First-principles data

At the DD-r2SCANH with spin-orbit coupling level, radium barium hafnium oxide (RaBaHf2O6) (Fm-3m) shows a calculated band gap of 6.03 eV.

According to HSE06, Li2Fe3SbO8 (Cm) has a calculated band gap of 2.55 eV.

According to r2SCAN+D4, SbPS2 (C2/c) has a net magnetic moment of 0.00 μB/atom.

At the an optimally tuned hybrid level, natisite-type Li2TiSiO5 shows a calculated band gap of 6.44 eV.

According to r2SCAN fit to orders, mean field, potassium lithium manganese phosphide (KLiMn2P2) (P4/nmm) (transition: Néel) has a mean-field Néel temperature by the fit to orders of 1496 K.

According to r2SCAN, rubidium nickel arsenide (Rb2NiAs2) (Pnma) has a net magnetic moment of 0.00 μB/atom.

According to r2SCAN+rVV10, bismuth nickel sulfide (Bi4Ni5S4) (Fmm2) has a net magnetic moment of 0.00 μB/atom.

At the HSE06 level, barium nickel phosphide (BaNiP2) (Cmcm) shows a calculated band gap of 1.35 eV.

At the r2SCAN+D4 level, C2N2S2 (C2/c) shows a volume of 19.1 Å³/atom.

At the HSE06 level, tetragonal BiOCl (P4/nmm) shows a calculated least direct gap of 4.11 eV. Experiment gives it a smallest direct gap of 3.5 eV (298 K, optical absorption).

At the PBE level, Al4Si4C7 (P-3m1) shows a formation energy of -0.07 eV/atom.

At the PBE level, pseudobrookite Ga2TiO5 shows a formation energy of -2.25 eV/atom.